Simulation summary

| Crystal | Symmetry | Case | Method | Boron-11 quadrupole coupling constant (QCC) [MHz] | Atomic spin population (Voronoi partitioning) [electrons] |
|---|---|---|---|---|---|
| h-BN | P63/mmc | Be on B's site, at the measured lattice, charge 0, spin 1/2, about C2v symmetry, nucleus: B with 3 N at 1.41 to 1.47 Å, 3.95 Å from the atom with the most spin, mean of 2 alike | r2SCAN on HSE06 geometries | 3.74 | -0.006 |